Simulation summary

Task: estimate the r2SCAN+SOC result for Zn substituting for Ga (site 4 of 5) in InGa5P4As2 [Cm] (1 in 15) (remark: doubtful: it includes the strain energy of another functional's geometry).
Answer: substitutional energy 0.85 eV

Task: estimate the r2SCAN+rVV10 result for a Ni atom occupying a Sc lattice site (Ni$_\text{Sc}$) in scheelite-type scandium vanadate [I4$_1$/a, no. 88] (substitution level 1/10).
Answer: total spin moment per cell 3 Bohr magnetons and highest spin magnetic moment among all atomic sites 1.998 Bohr magnetons

Q: What does r2SCAN+D3(BJ) give for Bi2SSeTe [#12]?
A: The electron effective mass m* is 0.15 m_e.

Q: What does r2SCAN give for sodium niobate [R3c, no. 161]?
A: The static dielectric constant ε$_0$ is 39.4.
Measurements on NaNbO3 (perovskite, Pbcm) find a static permittivity of 350.

Q: What does LDA give for the BeHgZnTe$_3$ (010) surface [Imm2, no. 44] (6.4 Å thick layer)?
A: The VBM depth below vacuum is 5.10 eV.

Q: What does SCAN+rVV10 give for a (010) film of Ti2GaGe3 (about 11 Å thick (on the ordered crystal's own axes))?
A: The DOS near E$_F$ (about ±0.2 eV) is 0.636 states/eV per atom.

Q: What does PBEsol give for Ba$_6$RuOsN$_6$O [R3, no. 146]?
A: The magnetic moment is 0.10 μ_B/atom.

Q: What does r2SCAN give for the AgAuPdSn (11$\bar{2}$0) surface [P3m1, no. 156] (7.7 Å thick layer)?
A: The DOS near E$_F$ (about ±0.2 eV) is 0.366 states/eV per atom.

Q: What does HSE06 give for the MnNi$_3$Ga (010) surface [C2/c, no. 15] (12.9 Å thick layer) (remark: doubtful)?
A: The WF is 3.85 eV.

Q: What does HSE06 give for a neutral Sb monovacancy (VSb) (4-fold site) in MgLa$_2$Ni$_4$Sb$_3$ [P$\bar{4}$m2, no. 115] (30-atom supercell)?
A: The DOS near E$_F$ (about ±0.4 eV) is 0.448 states/eV per atom.

Task: estimate the r2SCAN result for the Mg$_5$Zn (110) surface [P4/mmm, no. 123] (6.7 Å thick layer).
Answer: WF 3.65 eV

Q: What does r2SCAN give for the ZrIr$_6$Al$_5$ (010) surface [Cmmm, no. 65] (18.8 Å thick layer)?
A: The calculated energy band gap is 0.00 eV.

Q: What does r2SCAN give for a neutral Cr monovacancy (VCr) in CuZnCr$_4$S$_8$ [I$\bar{4}$m2, no. 119] (28-atom supercell)?
A: The DOS near E$_F$ (about ±0.4 eV) is 0.357 states/eV per atom, the degree of spin polarisation around E$_F$ is 65.47 %, the total spin moment per cell is 16.16 Bohr magnetons and the highest spin magnetic moment among all atomic sites is 2.844 Bohr magnetons.

Task: estimate the HSE06 result for a neutral Ag monovacancy (VAg) (site 1 of 2) in Ag$_2$CdSnS$_4$ [Pm, no. 6] (32-atom simulation cell, with respect to the elemental phases) (remark: doubtful: it includes the strain energy of another functional's geometry).
Answer: E$_{form}$ 1.46 eV

Q: What does r2SCAN give for ZrTi$_3$Zn$_8$ [P3m1, no. 156]?
A: The lattice parameter along the a axis is 5.074 Å and the c lattice constant is 8.200 Å.

Q: What does HSE06 give for RbNbS$_3$ [Cmc2$_1$, no. 36]?
A: The calculated energy band gap is 0.17 eV.